First-principles data

BNaO$_{2}$ in I-42d was studied in DFT-r2SCAN, where its shear modulus equals 98 GPa and its E equals 244 GPa.
Within DFT-r2SCAN, Br$_{2}$Pb in Fm-3m is found to have a shear modulus of 10 GPa and an E of 28 GPa.
VRe in Pm-3m was studied in DFT-r2SCAN, where its shear modulus equals 153 GPa and its E equals 394 GPa.
MoFeC in Fdd2 was studied in DFT-r2SCAN, where its shear modulus equals 104 GPa and its E equals 271 GPa.